First-principles data

formula & space group & system & theory & remark & formation energy E$_{f}$ [eV] \\
\hline
Y$_{4}$BiAs$_{2}$Se & P2/m & neutral point defect $\mathrm{V_{Y}}$ (next to 3 As, 2 Bi and 1 Se), 32-atom host supercell, chemical potentials taken from the elemental phases & optPBE-vdW & doubtful: it includes the strain energy of another functional's geometry & 3.11 \\
TiTa$_{2}$NbC$_{4}$ & P4/mmm & neutral point defect $\mathrm{Ta_{Nb}}$, 32-atom host supercell, chemical potentials taken from the elemental phases & MACE-MPA-0 (machine-learned potential) & - & -0.25 \\
wurtzite AlAs & P63mc & neutral As vacancy, 48-atom cell, As-rich & PET-OMat-S+D3(BJ) (machine-learned potential) & - & 3.75 \\
Pt$_{7}$Sn & Fm-3m & neutral point defect $\mathrm{V_{Pt}}$ (next to 12 Pt), 32-atom cell, Pt-rich growth conditions & optB88-vdW & doubtful: it includes the strain energy of another functional's geometry & 1.02 \\
CsNa$_{5}$Bi$_{2}$ & P3m1 & neutral point defect $\mathrm{Na_{Bi}}$ (11-fold site), 32-atom host supercell, chemical potentials taken from the elemental phases & PBEsol+D3 & doubtful: it includes the strain energy of another functional's geometry & 2.08 \\
ScZn2Ge & P4/mmm & neutral Sc vacancy, 32-atom cell, from the pure elements & SevenNet-0 (machine-learned potential) & - & 2.41 \\
Y$_{6}$PAs$_{5}$ & C2/m & neutral point defect $\mathrm{V_{As}}$ (site 2 of 3), 36-atom host supercell, chemical potentials taken from the elemental phases & HSE06 & doubtful: it includes the strain energy of another functional's geometry & 3.51 \\
Sc$_{2}$GeN & R-3m & neutral point defect $\mathrm{V_{Sc}}$, 28-atom host supercell, chemical potentials taken from the elemental phases & PBEsol & - & 3.88 \\
Ti$_{4}$MoRu$_{3}$ & P4/mmm & neutral point defect $\mathrm{V_{Mo}}$, 32-atom host supercell, chemical potentials taken from the elemental phases & r2SCAN & - & 1.88 \\
Sr$_{3}$GaO & Pm-3m & neutral point defect $\mathrm{N_{i}}$, 40-atom host supercell, chemical potentials taken from the elemental phases & PBEsol+D3(BJ) & doubtful: it includes the strain energy of another functional's geometry & -0.75 \\
Sc$_{3}$Ga$_{3}$Al$_{2}$N$_{8}$ & P-4 & neutral point defect $\mathrm{Sc_{Ga}}$ (site 2 of 2), 32-atom host supercell, chemical potentials taken from the elemental phases & HSE06 & doubtful: it includes the strain energy of another functional's geometry & -2.10 \\
WPt$_{5}$ & R32 & neutral point defect $\mathrm{V_{W}}$, 24-atom cell, W-rich growth conditions & r2SCAN & - & 1.83 \\
magnesium orthotitanate (Mg$_{2}$TiO$_{4}$) & Pbam & neutral point defect $\mathrm{V_{Ti}}$, 28-atom host supercell, chemical potentials taken from the elemental phases & r²SCAN+D3(BJ) & - & 16.05 \\
NbFe$_{2}$Pd & P4/mmm & neutral point defect $\mathrm{Nb_{Fe}}$, 32-atom host supercell, chemical potentials taken from the elemental phases & r2SCAN & - & 0.36 \\
Ba2Pt3PdGa4 & C222 & neutral Pd-on-Ga antisite (site 1 of 3), 30-atom cell, from the pure elements & r²SCAN+SOC & doubtful: it includes the strain energy of another functional's geometry & 0.64 \\
V$_{6}$IrAl & Pm-3 & neutral point defect $\mathrm{H_{i}}$, 32-atom host supercell, chemical potentials taken from the elemental phases & rev-vdW-DF2 & doubtful: it includes the strain energy of another functional's geometry & -0.08 \\